Relaxed structures from a DFT study of Ge on Si's site near the interface of SiO2 on Si0.75Ge0.25(110) strained to Si

They can include metastable forms and reference structures, such as a clean host or a free molecule. Learned potentials proposed many of the starting structures, and made any amorphous part.

A periodic cell (Ge25H6O73Si127), relaxed in r2SCAN:
231
Lattice="10.8886 0 0 0 11.5491 0 -0.1192 0.8476 31.2664" pbc="T T T"
Si 1.52 4.099 0.542
Si 1.5 0.323 0.608
Si 7.933 2.164 0.64
Si 7.976 6.078 0.611
Si 1.467 7.902 0.645
Si 2.87 6.042 0.674
Si 2.73 9.882 0.699
Si 2.904 2.202 0.772
Si 6.683 4.139 0.826
Si 6.729 8.039 0.833
Si 8.087 9.943 0.796
Si 6.638 0.215 0.86
Si 0.02 4.126 2.447
Si 0.004 0.307 2.495
Si 9.496 2.208 2.451
Si 9.494 6.027 2.453
Ge 0.015 7.953 2.562
Si 9.543 9.928 2.615
Si 4.027 6.057 2.71
Si 3.987 9.907 2.689
Si 5.342 0.251 2.779
Si 4.043 2.187 2.787
Ge 5.398 4.131 2.799
Ge 5.4 8.001 2.782
Si 1.23 0.276 4.536
Si 8.152 2.2 4.452
Si 1.277 4.168 4.484
Si 8.192 6.049 4.484
Si 6.777 0.295 4.61
Ge 2.602 2.206 4.64
Si 2.659 6.055 4.598
Si 1.287 7.949 4.605
Ge 2.633 9.905 4.627
Ge 8.177 9.91 4.593
Si 6.846 4.136 4.65
Si 6.817 7.953 4.666
Si 5.437 0.265 6.546
Si 10.837 0.253 6.505
Ge 9.453 2.178 6.462
Si 5.45 4.152 6.544
Ge 10.854 4.16 6.487
Si 4.064 6.053 6.502
Si 9.478 6.095 6.46
Si 10.844 7.987 6.543
Ge 4.057 2.216 6.587
Si 5.418 7.981 6.563
Si 4.062 9.905 6.556
Si 9.496 9.898 6.576
Si 8.099 2.2 8.436
Ge 8.095 6.071 8.415
Ge 1.322 0.277 8.476
Si 6.765 0.275 8.473
Si 2.679 2.232 8.528
Si 1.313 4.12 8.477
Si 6.747 4.112 8.482
Ge 2.695 6.063 8.47
Si 1.311 8.005 8.473
Si 6.723 8.018 8.522
Si 2.713 9.882 8.494
Si 8.122 9.91 8.491
Si 10.826 0.284 10.445
Si 9.461 2.2 10.352
Ge 5.386 4.141 10.449
Si 10.846 4.102 10.403
Si 4.046 6.101 10.433
Ge 9.504 6.072 10.395
Si -0.026 8.026 10.421
Si 9.482 9.915 10.412
Ge 5.374 11.823 10.423
Si 3.984 2.215 10.465
Si 5.401 8.002 10.479
Si 3.999 9.874 10.468
Si 8.094 2.208 12.259
Si 2.641 2.206 12.391
Si 1.282 4.119 12.352
Si 6.75 4.116 12.403
Ge 2.636 6.088 12.354
Ge 8.106 6.074 12.395
Si 1.25 8.026 12.398
Si 6.711 8.012 12.441
Si 2.643 9.899 12.406
Ge 8.139 9.913 12.394
Si 1.302 11.825 12.387
Si 6.74 11.842 12.376
Ge 9.477 2.247 14.178
Si 5.302 11.795 14.239
Si 4.013 2.192 14.3
Si 5.366 4.114 14.307
Si -0.024 4.18 14.304
Ge 4.051 6.102 14.342
Si 9.505 6.089 14.322
Si -0.041 7.998 14.379
Si 5.404 8.058 14.411
Si 3.942 9.903 14.38
Si 9.469 9.887 14.387
Ge -0.022 11.814 14.397
Ge 7.856 2.192 15.95
Si 1.426 4.12 16.165
Ge 8.103 6.084 16.246
Si 6.592 11.758 16.16
Si 2.747 2.189 16.268
Si 6.644 4.197 16.263
Si 2.737 6.035 16.326
Si 8.086 9.964 16.282
Ge 1.306 7.983 16.398
Si 6.717 8.051 16.393
Si 2.675 9.957 16.417
Si 1.308 11.892 16.409
O 8.949 1.817 17.324
Si 0.232 4.287 18.126
Si 9.528 6.025 18.141
Si 4.081 2.182 18.213
Si 9.418 10.063 18.219
Si 5.414 11.799 18.196
Si 5.474 4.06 18.304
Si 4.088 5.982 18.275
Si 10.681 8.06 18.293
Si 5.328 7.95 18.357
Si 4.021 9.948 18.404
Si 0.046 11.858 18.458
Si 9.81 2.403 18.558
H 3.164 2.159 19.393
O 1.174 4.403 19.486
O 8.632 5.595 19.457
O 6.455 11.765 19.479
O 6.497 3.854 19.581
O 3.178 6.086 19.648
O 8.502 10.098 19.59
O 1.024 11.494 19.707
Ge 8.268 3.862 19.8
O 6.126 7.722 19.798
O 3.249 10.173 19.858
Si 1.978 5.399 20.479
Si 7.402 10.894 20.458
Si 0.306 7.953 20.586
Si 1.912 10.578 20.693
O 1.008 6.556 21.042
O 1.168 9.216 21.126
H 9.867 8.023 21.222
Si 6.119 8.225 21.329
O 6.615 9.772 21.318
O 8.645 3.813 21.504
O 8.074 11.957 21.476
O 2.542 4.552 21.718
O 4.643 8.23 22.014
O 2.1 11.429 22.04
O 7.008 7.242 22.278
O 3.14 2.126 22.614
O 4.996 3.999 22.575
Si 3.406 3.714 22.767
Si 8.869 4.547 22.906
O 9.221 6.14 22.902
Si 7.746 0.865 22.997
O 6.589 1.982 23.048
Si 2.165 0.988 23.215
Si 8.149 7.234 23.444
Si 6.14 3.431 23.587
O 10.11 3.807 23.625
Si 4.492 8.352 23.624
O 9.087 1.374 23.703
O 0.769 1.675 23.671
O 7.452 4.364 23.703
O 8.484 8.823 23.667
O 7.168 11.152 23.788
O 3.261 9.302 24.02
Si 10.286 2.311 24.22
O 4.165 6.876 24.231
O 5.878 8.943 24.237
O 2.999 4.074 24.301
Si 7.309 9.691 24.411
O 2.764 11.81 24.538
H 0.428 9.248 24.759
O 0.837 10.112 24.833
O 7.88 6.776 24.999
Si 2.436 10.29 25.005
O 5.43 3.35 25.056
Si 3.971 3.828 25.584
O 10.155 2.459 25.838
Si 3.648 6.714 25.763
O 2.043 6.97 25.854
O 7.634 9.894 25.984
O 10.318 7.118 26.102
O 9.101 4.838 26.346
O 4.048 5.259 26.347
Si 8.841 6.432 26.261
H 6.713 12.241 26.435
O 3.349 2.695 26.539
O 2.88 10.028 26.545
O 4.41 7.865 26.588
Si 0.828 7.02 26.919
Si 9.49 3.399 26.977
Si 6.804 10.887 26.981
O 5.338 10.284 27.198
Si 4.1 9.284 27.3
O 8.146 2.773 27.641
O 8.15 7.014 27.602
O 1.416 1.306 27.77
Si 2.692 2.278 27.943
O 0.907 5.735 27.869
O 1.007 8.289 27.889
O 10.499 3.563 28.236
O 7.503 10.916 28.439
O 9.899 12.042 28.535
O 2.205 3.621 28.717
O 9.691 9.443 28.71
Si 0.821 4.451 28.822
O 3.759 1.47 28.857
O 7.394 4.946 28.919
O 3.869 8.886 28.854
Si 0.575 12.127 28.94
Si 7.466 3.348 28.995
Si 7.444 6.546 28.972
O 5.941 2.84 29.082
O 5.939 7.148 29.072
Si 0.365 9.185 29.051
O 1.133 10.613 29.111
Si 8.956 10.838 29.088
Si 4.786 7.987 29.848
Si 4.817 2.058 29.925
O 8.318 2.911 30.317
O 8.333 6.981 30.272
O 0.695 1.336 30.37
O 0.575 4.873 30.365
O 0.482 8.521 30.519
O 3.804 6.979 30.658
O 8.88 10.936 30.696
O 5.534 0.898 30.79
H 3.562 10.745 30.831
O 4.013 3.047 30.923
O 5.532 9.007 30.854
H 5.592 5.026 30.975

A periodic cell (Ge25H6O73Si127), relaxed in r2SCAN:
231
Lattice="10.8886 0 0 0 11.5491 0 -0.1192 0.8476 31.2664" pbc="T T T"
Si 1.488 0.325 0.616
Si 7.926 2.165 0.643
Si 1.509 4.103 0.55
Si 7.963 6.082 0.629
Si 1.46 7.904 0.649
Si 2.862 6.043 0.678
Si 2.722 9.886 0.703
Si 2.893 2.205 0.777
Si 6.677 4.14 0.838
Si 6.71 8.041 0.838
Si 8.074 9.94 0.803
Si 6.628 0.217 0.857
Si -0.001 0.305 2.502
Si 9.491 2.205 2.457
Si 0.015 4.124 2.455
Si 9.49 6.028 2.462
Ge 0.012 7.953 2.568
Si 9.536 9.926 2.619
Si 4.025 6.054 2.712
Si 3.983 9.907 2.692
Si 5.341 0.25 2.784
Si 4.04 2.184 2.79
Ge 5.396 4.127 2.811
Ge 5.393 7.999 2.79
Si 1.232 0.272 4.539
Si 8.154 2.196 4.463
Si 1.279 4.162 4.489
Si 8.194 6.045 4.492
Si 6.779 0.291 4.617
Ge 2.606 2.201 4.646
Si 2.661 6.049 4.602
Si 1.291 7.945 4.608
Ge 2.637 9.902 4.633
Ge 8.178 9.905 4.599
Si 6.849 4.131 4.659
Si 6.818 7.948 4.669
Si 10.843 0.246 6.505
Ge 9.458 2.171 6.475
Ge 10.86 4.151 6.492
Si 4.072 6.043 6.503
Si 9.488 6.088 6.464
Si 10.853 7.98 6.548
Si 5.449 0.258 6.558
Ge 4.067 2.208 6.591
Si 5.461 4.145 6.556
Si 5.426 7.972 6.567
Si 4.073 9.899 6.559
Si 9.504 9.89 6.578
Ge 8.114 6.061 8.422
Ge 1.335 0.267 8.467
Si 6.78 0.265 8.488
Si 2.691 2.22 8.53
Si 8.115 2.189 8.46
Si 1.325 4.107 8.478
Si 6.764 4.102 8.494
Ge 2.707 6.05 8.471
Si 1.327 7.995 8.475
Si 6.74 8.005 8.522
Si 2.727 9.873 8.497
Si 8.136 9.898 8.495
Si 9.479 2.187 10.382
Si -0.022 4.085 10.408
Si 4.065 6.084 10.428
Ge 9.532 6.06 10.399
Si 0.006 8.018 10.43
Si 9.502 9.899 10.412
Ge 5.393 11.814 10.443
Si 10.844 11.819 10.434
Si 4 2.201 10.465
Ge 5.406 4.124 10.462
Si 5.419 7.985 10.475
Si 4.024 9.861 10.465
Si 8.119 2.191 12.305
Si 2.669 2.187 12.396
Si 1.309 4.102 12.352
Si 6.769 4.093 12.42
Ge 2.668 6.063 12.352
Ge 8.123 6.051 12.385
Si 1.297 8.017 12.406
Si 6.731 7.988 12.434
Si 2.698 9.897 12.415
Ge 8.145 9.897 12.383
Si 1.335 11.803 12.355
Si 6.761 11.835 12.4
Ge 9.511 2.216 14.225
Si 4.043 2.174 14.309
Si 5.418 4.072 14.349
Si -0.005 4.151 14.297
Ge 4.084 6.061 14.337
Si 9.514 6.06 14.311
Ge 0.001 11.777 14.34
Si 5.407 11.827 14.326
Si -0.045 7.979 14.351
Si 5.415 8.026 14.396
Si 4.026 9.917 14.384
Si 9.469 9.863 14.37
Ge 8.198 2.19 16.238
Si 1.419 4.096 16.174
Ge 8.071 6.052 16.21
Si 2.752 2.167 16.26
Si 6.732 4.087 16.297
Si 2.698 6.033 16.262
Si 8.066 9.905 16.26
Si 1.346 11.838 16.322
Si 6.748 11.828 16.257
Ge 1.294 7.979 16.354
Si 6.679 8.015 16.393
Si 2.708 9.919 16.369
Si 9.654 2.292 18.147
Si 0.151 4.191 18.105
Si 9.507 5.968 18.073
Si 4.082 2.168 18.211
Si 3.999 5.999 18.2
Si 9.4 9.972 18.167
Si -0.03 11.799 18.248
Si 5.442 11.797 18.216
Si 5.388 4.108 18.25
Si 10.67 7.989 18.252
Si 5.273 7.945 18.37
Si 3.991 9.975 18.379
O 8.52 2.586 19.314
H 3.158 2.151 19.386
O 8.571 5.64 19.406
O 1.02 4.331 19.518
O 3.066 5.999 19.557
O 8.516 10.12 19.555
O 0.847 11.582 19.627
O 6.404 11.727 19.552
O 6.226 4.128 19.69
O 6.086 7.682 19.802
O 3.121 10.279 19.76
Ge 7.94 4.104 19.951
Si 1.891 5.345 20.445
Si 0.271 7.938 20.539
Si 7.419 10.87 20.47
Si 1.769 10.657 20.588
O 0.989 6.555 21.025
O 1.079 9.262 21.018
H 9.832 7.986 21.179
Si 6.108 8.197 21.33
O 6.66 9.719 21.319
O 8.086 11.908 21.513
O 8.513 3.967 21.555
O 2.507 4.532 21.685
O 4.626 8.231 22.001
O 1.968 11.483 21.954
O 6.981 7.214 22.3
O 3.113 2.119 22.595
O 4.965 4.008 22.585
Si 3.37 3.709 22.748
Si 7.72 0.866 23.004
O 6.602 2.025 23.007
Si 8.805 4.602 22.992
O 9.202 6.181 22.999
Si 2.104 0.993 23.167
Si 8.103 7.274 23.488
Si 6.103 3.436 23.603
O 10.05 3.799 23.614
Si 4.449 8.351 23.608
O 9.051 1.354 23.747
O 0.734 1.702 23.665
O 8.42 8.866 23.67
O 7.396 4.393 23.794
O 7.071 11.19 23.804
O 3.197 9.28 23.984
Si 10.248 2.312 24.227
O 4.138 6.874 24.22
O 5.82 8.959 24.239
O 2.954 4.071 24.281
Si 7.239 9.727 24.417
O 2.71 11.783 24.468
H 0.365 9.238 24.825
O 0.787 10.1 24.832
O 7.833 6.833 25.046
Si 2.388 10.275 24.975
O 5.37 3.302 25.053
Si 3.918 3.817 25.569
O 10.138 2.486 25.843
Si 3.624 6.711 25.753
O 2.019 6.969 25.851
O 7.587 9.921 25.985
O 10.298 7.145 26.112
O 9.081 4.867 26.345
O 4.019 5.25 26.326
Si 8.82 6.463 26.282
O 3.285 2.696 26.529
O 2.86 10.027 26.51
H 6.683 12.266 26.486
O 4.385 7.862 26.582
Si 0.812 7.033 26.923
Si 9.469 3.426 26.979
Si 6.769 10.901 27.003
O 5.301 10.297 27.202
Si 4.071 9.285 27.288
O 8.125 2.796 27.639
O 8.149 7.035 27.634
O 1.383 1.316 27.786
Si 2.659 2.287 27.949
O 0.885 5.754 27.88
O 1.004 8.305 27.887
O 10.474 3.587 28.242
O 7.479 10.894 28.456
O 9.871 12.04 28.547
O 2.181 3.633 28.722
O 9.682 9.439 28.712
Si 0.799 4.467 28.831
O 3.847 8.888 28.846
O 3.74 1.486 28.853
O 7.377 4.958 28.929
Si 7.449 3.36 28.999
Si 7.429 6.557 28.992
Si 0.546 12.132 28.955
O 5.925 2.848 29.083
O 5.924 7.159 29.077
Si 0.357 9.19 29.056
O 1.116 10.621 29.121
Si 8.937 10.827 29.096
Si 4.765 7.996 29.847
Si 4.8 2.067 29.925
O 8.304 2.917 30.317
O 8.319 6.989 30.291
O 0.668 1.34 30.385
O 0.558 4.883 30.375
O 0.478 8.521 30.521
O 3.786 6.984 30.654
O 8.87 10.921 30.704
O 5.518 0.908 30.79
H 3.551 10.751 30.832
O 3.997 3.055 30.923
O 5.511 9.011 30.859
H 5.582 5.031 30.988

A periodic cell (Ge25H6O73Si127), relaxed in r2SCAN:
231
Lattice="10.8886 0 0 0 11.5491 0 -0.1192 0.8476 31.2664" pbc="T T T"
Si 1.494 4.094 0.521
Si 1.487 0.329 0.612
Si 7.936 2.164 0.599
Si 7.963 6.081 0.621
Si 2.847 6.039 0.668
Si 1.454 7.905 0.655
Si 2.719 9.887 0.697
Si 6.631 0.221 0.829
Si 2.899 2.209 0.75
Si 6.683 4.136 0.82
Si 6.706 8.036 0.84
Si 8.067 9.936 0.799
Si 9.489 2.208 2.437
Si 0.016 4.124 2.443
Si 0.003 0.312 2.502
Si 9.492 6.03 2.455
Ge 0.009 7.959 2.572
Si 9.535 9.934 2.614
Si 4.021 6.048 2.701
Si 3.986 9.913 2.684
Si 5.348 0.256 2.764
Si 4.041 2.187 2.772
Ge 5.402 4.126 2.797
Ge 5.387 7.997 2.788
Si 1.236 0.279 4.54
Si 8.158 2.201 4.453
Si 1.282 4.165 4.48
Si 8.197 6.05 4.486
Si 6.779 0.298 4.606
Ge 2.613 2.207 4.637
Si 2.665 6.052 4.596
Si 1.298 7.952 4.607
Ge 2.643 9.911 4.63
Ge 8.18 9.913 4.596
Si 6.852 4.136 4.651
Si 6.819 7.953 4.664
Si 10.85 0.255 6.509
Ge 9.463 2.179 6.471
Ge -0.021 4.158 6.488
Si 4.077 6.052 6.501
Si 9.495 6.096 6.458
Si 10.862 7.989 6.548
Si 5.454 0.268 6.553
Ge 4.072 2.217 6.589
Si 5.467 4.153 6.551
Si 5.431 7.981 6.567
Si 4.078 9.909 6.56
Si 9.509 9.899 6.576
Ge 8.123 6.073 8.418
Ge 1.342 0.279 8.475
Si 6.788 0.277 8.484
Si 2.702 2.231 8.537
Si 8.124 2.2 8.462
Si 1.333 4.117 8.477
Si 6.773 4.113 8.49
Ge 2.716 6.062 8.474
Si 1.335 8.008 8.479
Si 6.747 8.017 8.521
Si 2.737 9.886 8.503
Si 8.144 9.911 8.497
Si -0.035 0.284 10.446
Si 9.485 2.199 10.392
Si -0.013 4.096 10.408
Si 4.078 6.099 10.431
Ge 9.544 6.075 10.392
Si 0.013 8.036 10.435
Si 9.507 9.916 10.42
Ge 5.408 11.827 10.445
Si 4.014 2.214 10.476
Ge 5.42 4.137 10.463
Si 5.432 8.002 10.48
Si 4.035 9.877 10.476
Si 8.135 2.205 12.326
Si 1.323 4.112 12.349
Ge 2.669 6.081 12.348
Si 2.685 2.201 12.414
Si 6.787 4.111 12.42
Ge 8.142 6.069 12.381
Si 1.308 8.039 12.41
Si 6.747 8.004 12.44
Si 2.709 9.916 12.431
Ge 8.163 9.918 12.403
Si 1.344 11.822 12.373
Si 6.769 11.853 12.41
Si 4.05 2.203 14.344
Ge 9.521 2.237 14.261
Si 5.414 4.106 14.332
Si 0.016 4.164 14.294
Ge 4.072 6.08 14.337
Si 9.553 6.081 14.294
Si 5.408 11.842 14.335
Si -0.012 8.002 14.368
Si 5.417 8.036 14.393
Si 4.036 9.928 14.408
Si 9.502 9.886 14.39
Ge 0.036 11.808 14.38
Si 1.385 4.116 16.208
Ge 8.118 6.077 16.18
Si 6.77 11.838 16.245
Si 2.8 2.235 16.338
Ge 8.168 2.224 16.252
Si 6.742 4.14 16.254
Si 2.698 6.034 16.278
Si 8.084 9.905 16.267
Ge 1.319 7.998 16.389
Si 6.703 8.011 16.37
Si 2.747 9.938 16.421
Si 1.415 11.874 16.356
Si 0.082 4.253 18.122
Si 9.466 6.032 18.109
Si 3.995 6.042 18.221
Si 9.416 9.878 18.173
Si 5.51 11.836 18.218
Si 4.196 2.239 18.286
Si 9.403 2.55 18.264
Si 5.478 4.224 18.263
Si 10.715 7.963 18.305
Si 0.119 11.547 18.291
Si 5.318 7.951 18.353
Si 4.101 9.989 18.413
O 10.147 1.248 18.874
O 8.222 2.912 19.301
O 8.434 5.819 19.375
H 3.294 2.224 19.475
O 1.048 4.277 19.474
O 1.109 11.168 19.511
O 6.504 11.76 19.525
O 3.046 6.012 19.564
O 8.56 10.088 19.571
Ge 7.407 4.416 19.77
O 6.065 7.642 19.81
O 3.425 10.197 19.919
Si 1.887 5.282 20.427
Si 7.461 10.86 20.463
Si 0.357 7.884 20.6
Si 1.994 10.465 20.651
O 0.927 6.423 21.041
O 1.382 9.041 21.096
H 9.953 8.08 21.282
Si 6.085 8.205 21.324
O 6.635 9.722 21.267
O 7.798 4.304 21.466
O 8.107 11.867 21.544
O 2.533 4.449 21.632
O 1.981 11.412 21.95
O 4.61 8.239 22.008
O 6.956 7.226 22.293
O 3.109 2.054 22.593
O 4.958 3.941 22.573
Si 3.363 3.644 22.729
Si 8.564 4.596 22.839
Si 7.692 0.793 23.032
O 6.622 1.993 23.03
O 9.131 6.123 22.987
Si 2.055 0.957 23.141
O 9.798 3.604 23.165
O 0.67 1.709 23.528
Si 8.088 7.273 23.468
Si 6.077 3.385 23.628
Si 4.434 8.339 23.615
O 8.412 8.868 23.634
O 9.019 1.179 23.845
O 6.959 11.131 23.777
O 7.348 4.348 23.911
O 3.212 9.306 23.993
Si 10.157 2.295 24.064
O 2.914 4.042 24.243
O 4.085 6.864 24.207
O 5.818 8.886 24.268
Si 7.22 9.689 24.412
O 2.591 11.779 24.489
O 0.756 10.011 24.837
H 0.35 9.144 24.889
O 5.297 3.23 25.049
O 7.818 6.879 25.038
Si 2.347 10.253 24.985
Si 3.857 3.786 25.546
O 10.129 2.661 25.656
Si 3.583 6.693 25.742
O 1.982 6.966 25.842
O 7.603 9.914 25.967
O 10.279 7.215 26.126
O 9.076 4.941 26.338
O 3.969 5.222 26.296
Si 8.8 6.527 26.277
O 3.204 2.68 26.504
O 2.838 10.018 26.517
H 6.685 12.25 26.485
O 4.345 7.833 26.587
Si 9.467 3.477 26.89
Si 0.793 7.052 26.931
Si 6.767 10.879 26.985
O 5.298 10.266 27.151
Si 4.057 9.271 27.276
O 8.137 2.822 27.567
O 8.116 7.083 27.628
O 1.354 1.305 27.799
Si 2.627 2.281 27.944
O 0.855 5.765 27.879
O 1.022 8.308 27.908
O 10.484 3.573 28.154
O 7.461 10.857 28.447
O 9.844 12.027 28.546
O 2.164 3.632 28.717
O 9.679 9.423 28.703
O 3.737 1.496 28.828
Si 0.776 4.459 28.804
O 3.854 8.902 28.843
Si 7.462 3.364 28.943
O 7.384 4.964 28.892
O 5.939 2.843 29.04
Si 7.418 6.564 28.981
Si 0.515 12.128 28.968
O 5.908 7.148 29.081
Si 0.351 9.186 29.068
O 1.097 10.624 29.146
Si 8.92 10.803 29.088
Si 4.757 7.998 29.846
Si 4.807 2.075 29.891
O 8.311 2.92 30.269
O 8.311 6.987 30.281
O 0.634 1.343 30.395
O 0.523 4.856 30.355
O 0.46 8.518 30.534
O 3.769 6.99 30.644
O 8.859 10.894 30.696
O 5.522 0.914 30.761
H 3.548 10.75 30.827
O 4.006 3.061 30.898
O 5.506 9.007 30.862
H 5.586 5.04 30.972

A periodic cell (Ge25H6O73Si127), relaxed in r2SCAN:
231
Lattice="10.8886 0 0 0 11.5491 0 -0.1192 0.8476 31.2664" pbc="T T T"
Si 1.511 4.099 0.535
Si 1.492 0.329 0.612
Si 7.931 2.168 0.629
Si 7.968 6.088 0.596
Si 1.465 7.906 0.646
Si 2.862 6.044 0.672
Si 2.725 9.889 0.705
Si 6.625 0.223 0.841
Si 2.901 2.207 0.767
Si 6.683 4.145 0.822
Si 6.711 8.042 0.824
Si 8.07 9.945 0.79
Si 0.015 4.13 2.447
Si 9.488 6.034 2.447
Si 0 0.313 2.502
Si 9.489 2.212 2.457
Ge 0.009 7.961 2.563
Si 9.532 9.935 2.612
Si 4.026 6.056 2.709
Si 3.986 9.914 2.695
Si 5.347 0.257 2.778
Si 4.046 2.192 2.784
Ge 5.407 4.134 2.804
Ge 5.395 8.003 2.782
Si 1.232 0.283 4.543
Si 8.155 2.206 4.472
Si 1.277 4.171 4.488
Si 8.195 6.056 4.487
Si 6.778 0.301 4.619
Ge 2.609 2.212 4.643
Si 2.662 6.058 4.603
Si 1.29 7.955 4.609
Ge 2.638 9.913 4.638
Ge 8.179 9.915 4.6
Si 6.85 4.142 4.663
Si 6.816 7.958 4.667
Si 10.844 0.26 6.517
Ge 9.457 2.184 6.492
Ge 10.862 4.165 6.499
Si 4.068 6.057 6.513
Si 9.487 6.102 6.465
Si 5.447 0.272 6.564
Ge 4.063 2.223 6.599
Si 5.46 4.159 6.563
Si 5.424 7.986 6.571
Si 10.855 7.993 6.555
Si 4.069 9.913 6.572
Si 9.503 9.904 6.583
Ge 8.112 6.079 8.426
Ge 1.329 0.285 8.49
Si 6.777 0.283 8.498
Si 2.691 2.238 8.548
Si 8.114 2.207 8.484
Si 1.321 4.123 8.492
Si 6.761 4.119 8.508
Ge 2.707 6.067 8.489
Si 1.324 8.012 8.492
Si 6.735 8.023 8.529
Si 2.725 9.892 8.516
Si 8.134 9.915 8.504
Si 9.468 2.208 10.421
Si -0.028 4.104 10.425
Ge 9.527 6.081 10.407
Si 9.495 9.921 10.429
Ge 5.395 0.285 10.458
Si 10.837 0.292 10.463
Si 3.999 2.22 10.489
Ge 5.407 4.143 10.483
Si 4.063 6.103 10.453
Si 0.001 8.04 10.45
Si 5.416 8.008 10.489
Si 4.02 9.884 10.491
Si 2.666 2.208 12.425
Si 8.117 2.215 12.363
Si 1.303 4.12 12.37
Ge 2.656 6.085 12.377
Ge 8.121 6.076 12.398
Si 1.293 8.042 12.43
Si 6.726 8.014 12.45
Si 2.689 9.926 12.445
Ge 8.149 9.923 12.409
Si 1.323 11.83 12.394
Si 6.756 11.857 12.423
Si 6.763 4.119 12.451
Ge 9.505 2.24 14.304
Si -0.001 4.17 14.322
Si 9.525 6.086 14.315
Si 5.394 11.849 14.346
Si 4.031 2.202 14.351
Si 5.39 4.111 14.369
Ge 4.056 6.092 14.374
Si -0.028 8 14.39
Si 5.386 8.055 14.398
Si 3.999 9.946 14.431
Si 9.488 9.884 14.394
Ge 0.013 11.81 14.405
Si 1.406 4.122 16.215
Ge 8.076 6.089 16.196
Si 2.784 2.22 16.342
Ge 8.142 2.25 16.302
Si 6.705 4.15 16.303
Si 2.698 6.038 16.326
Si 8.066 9.904 16.261
Si 6.762 11.837 16.255
Ge 1.282 7.989 16.426
Si 6.663 8.025 16.37
Si 2.689 9.956 16.443
Si 1.351 11.899 16.406
Si 0.107 4.285 18.112
Si 9.415 6.009 18.124
Si 9.377 9.877 18.174
Si 5.492 11.782 18.209
Si 4.178 2.131 18.269
Si 9.412 2.614 18.299
Si 10.656 7.954 18.343
Si 5.712 3.877 18.447
Si 3.806 6.264 18.38
Si 5.288 8.028 18.35
Si 4.051 10.003 18.412
Si 0.036 11.585 18.356
O 10.029 1.262 18.977
O 4.777 5.099 18.978
O 8.372 5.622 19.341
H 3.306 2.144 19.481
O 1.022 4.339 19.501
O 6.493 11.78 19.526
Ge 7.873 3.897 19.627
O 2.674 6.402 19.552
O 8.502 10.062 19.562
O 1.023 11.187 19.571
O 6.097 7.727 19.768
O 3.357 10.204 19.908
Si 1.749 5.423 20.466
Si 7.438 10.86 20.466
Si 0.24 7.924 20.653
Si 1.944 10.459 20.67
O 1.331 9.035 21.12
O 0.69 6.433 21.153
O 8.365 3.815 21.329
Si 6.082 8.213 21.303
H 9.842 8.226 21.304
O 6.621 9.742 21.304
O 8.115 11.88 21.519
O 2.557 4.624 21.599
O 4.602 8.242 21.979
O 1.979 11.394 21.973
O 6.929 7.197 22.251
O 2.982 2.133 22.474
O 4.934 3.908 22.471
Si 3.329 3.702 22.654
Si 8.718 4.487 22.744
O 9.119 6.07 22.807
Si 7.687 0.792 23.012
O 6.528 1.91 22.992
Si 2.062 0.973 23.128
O 9.966 3.699 23.404
Si 8.092 7.182 23.393
Si 6.06 3.36 23.515
O 0.663 1.627 23.607
O 7.356 4.313 23.635
Si 4.447 8.341 23.589
O 8.434 8.774 23.61
O 8.977 1.293 23.811
O 7.06 11.086 23.775
O 3.244 9.326 23.984
Si 10.193 2.284 24.158
O 2.935 4.052 24.197
O 4.078 6.87 24.177
O 5.842 8.865 24.237
Si 7.267 9.627 24.386
O 2.716 11.831 24.449
H 0.409 9.254 24.817
O 0.819 10.121 24.814
O 5.339 3.295 24.975
O 7.854 6.744 24.958
Si 2.418 10.316 24.964
Si 3.888 3.802 25.496
Si 3.579 6.698 25.713
O 10.151 2.536 25.768
O 1.976 6.953 25.816
O 7.64 9.837 25.949
O 10.273 7.158 26.101
Si 8.804 6.449 26.238
O 9.086 4.863 26.335
O 3.978 5.23 26.262
H 6.738 12.192 26.405
O 3.26 2.687 26.469
O 2.887 10.063 26.501
O 4.337 7.837 26.559
Si 9.482 3.421 26.945
Si 0.788 7.038 26.906
Si 6.816 10.836 26.947
O 5.348 10.234 27.147
Si 4.08 9.274 27.26
O 8.146 2.785 27.62
O 8.096 7.03 27.571
O 1.39 1.316 27.775
Si 2.665 2.295 27.908
O 0.857 5.769 27.878
O 1.016 8.315 27.86
O 10.495 3.568 28.205
O 7.503 10.867 28.411
O 9.884 12.034 28.538
O 2.196 3.648 28.674
O 9.7 9.431 28.708
O 3.76 1.506 28.808
Si 0.804 4.464 28.805
O 3.861 8.897 28.824
O 7.4 4.955 28.91
Si 0.559 12.132 28.946
Si 7.471 3.356 28.981
Si 7.421 6.555 28.955
Si 0.378 9.189 29.043
O 5.945 2.853 29.074
O 5.911 7.142 29.061
O 1.132 10.623 29.114
Si 8.949 10.818 29.08
Si 4.765 7.997 29.83
Si 4.806 2.076 29.9
O 8.321 2.918 30.306
O 8.312 7.002 30.252
O 0.679 1.341 30.377
O 0.568 4.861 30.357
O 0.503 8.515 30.506
O 3.779 6.996 30.643
O 8.859 10.92 30.686
O 5.514 0.914 30.774
O 5.517 9.01 30.84
H 3.558 10.753 30.837
O 3.992 3.055 30.9
H 5.579 5.031 30.98
